Simulation summary

compound, space group, case, method, result
CdMnPI, Cm, "biaxial ε∥ = -1%, (001) plane", DFT-LDA, V/N 23.2 Å3/atom
MgCd₃S₂Se₂, P3m1, cell parameters taken from MgZn₃S₂Se₂, DFT (PBE), mean nearest-neighbour distance 2.425 Å; average nearest-neighbor distance at the 4-coordinate Cd site 2.460 Å